Simulation summary

Formula  Space group  Case  Functional  Remark  Result  lab value
MgLa2N2  I4/mmm  (100) surface, 9.3 Å film  HISS+SOC  -  vacuum work function 2.47 eV  -
V$_{2}$Mo$_{3}$ (10$\bar{1}$1)  R$\bar{3}$m, no. 166  7.2 Å film  r2SCAN  -  average nearest-neighbor distance 2.529 Å; z$_{max}$ − z$_{min}$ of the slab's atomic positions 6.098 Å; separation of the closest pair of atoms 2.492 Å  -
Co4Pd3  P3m1  Ir substituting for Co (site 2 of 8), 12.5% Ir  AM05  -  near-Fermi-level density of states (DOS, window half-width ≈ 0.4 eV) 1.183 states/eV per atom; spin polarization ratio near the Fermi energy -55.37 %; M$_{tot}$ per cell 15.37 μ_B; largest local spin magnetic moment μ$_{spin}$ 1.974 μ_B  -
ordered PbS$_{0.4}$Se$_{0.6}$  C2/m, no. 12  aluminum substituting for lead (next to 6 Se), 1 in 15  PBEsol  -  lattice parameter a 7.361 Å; lattice parameter b 4.234 Å; c 17.28 Å; ⟨d⟩ from the doped site to its 6 NNs 2.643 Å; volumetric strain based on volume per atom -2.340 %  -
Zr$_{5}$Ni$_{2}$  C2/c, no. 15  -  SevenNet-0 (machine-learned potential)  -  B$_{0}$ 107 GPa  -
RbAuSe (100)  Cmcm, no. 63  13.5 Å film  LDA  -  VBM depth below vacuum 4.57 eV  -
Li2IrSi3  P63/mmc  (10-10) surface, 4.3 Å film  MACE-MPA-0 (machine-learned potential)  -  surface energy 0.72 J/m2  -
VPt$_{2}$S$_{4}$Te$_{2}$  C2/m, no. 12  two-dimensional structure, 2 layers  HISS  doubtful: the cells may differ in a second way, such as a distortion that only some of them made, so their differences needn't come from the stated change  vacuum work function 6.02 eV  -
trigonal lithium hexafluorozirconate (11$\bar{2}$0)  -  10.0 Å film  HISS  -  EA 1.46 eV  -
w-boron nitride  -  arsenic substituting for nitrogen, 1 in 36  PBEsol  -  calculated maximum gap around the Fermi energy 3.842 eV; calculated E$_{LUMO}$ − E$_{HOMO}$ 3.842 eV  undoped BN (phase not stated): band gap = 6.4 eV (300 K, indirect)
chalcopyrite cadmium germanium phosphide  -  iron substituting for cadmium, 1 in 8  HSE06  -  calculated maximum gap around the Fermi energy 1.453 eV; calculated E$_{LUMO}$ − E$_{HOMO}$ 1.453 eV; M$_{tot}$ per cell 4 μ_B; largest local spin magnetic moment μ$_{spin}$ 3.510 μ_B  undoped CdGeP2 (I-42d): band gap = 1.8 eV
Mn$_{3}$Ga$_{2}$Al$_{2}$  -  (100) slab, about 8 Å thick (on the ordered crystal's own axes)  r2SCAN  -  net spin moment 1.32 μB per atom  -
Ge$_{2}$VF$_{8}$  C2/m, no. 12  -  r2SCANh  -  calculated maximum gap around the Fermi energy 2.501 eV; calculated E$_{LUMO}$ − E$_{HOMO}$ 2.501 eV; largest local spin magnetic moment μ$_{spin}$ 0.840 μ_B  -
Pd$_{7}$Ag$_{5}$  Pmm2, no. 25  neutral vacancy on the palladium sublattice (site 3 of 5), 36-atom cell  HSE06  -  near-Fermi-level density of states (DOS, window half-width ≈ 0.4 eV) 0.496 states/eV per atom  -
LaOAt  -  two-dimensional structure  r2SCAN  -  calculated maximum gap around the Fermi energy 3.551 eV; calculated E$_{LUMO}$ − E$_{HOMO}$ 3.551 eV  -
rubidium superoxide (RbO$_{2}$)  C2/c, no. 15  (010) face, 9.0 Å film  TASK  -  vacuum work function 3.55 eV  -